Calculated properties

Crystal  Case  Method  Remark  net Ru growth per cycle at 100 °C [atoms/nm²]  net Ru growth per cycle at 200 °C [atoms/nm²]  net Ru growth per cycle at 300 °C [atoms/nm²]
thermal atomic layer deposition of ruthenium from Ru(2,4-dimethylpentadienyl)2 and N2H4 on the Ru(0001) surface  doses: 10 Pa for 2 s then 100 Pa for 10 s, with 5 s purges, dmpd: 2,4-dimethylpentadienyl  a mean-field microkinetic model on r2SCAN+rVV10//rev-vdW-DF2 (worse than guessing on published processes)  this model missed its lab check; the model has no sink for the precursor's carbon, so any that stays limits growth; no growth of Ru, with solid C favoured; that may be false, as this functional puts deposition too far uphill  0.00  0.00  0.13